Calculations on a (001) slab of AuNiSn (about 12 Å thick, with In for the outermost Sn) with DFT-PBEsol yield an average nearest-neighbor distance of 2.654 Å, a vertical distance between the top and bottom atoms of 9.819 Å and a distance from a substituent to the closest unsubstituted atom of the slab of 2.698 Å.

Calculations on a 2D sheet of TaMoSe4 in #8 (1 layer) with DFT (LDA) (remark: doubtful: it includes the strain energy of another functional's geometry) yield an E_form of -0.7 eV/atom.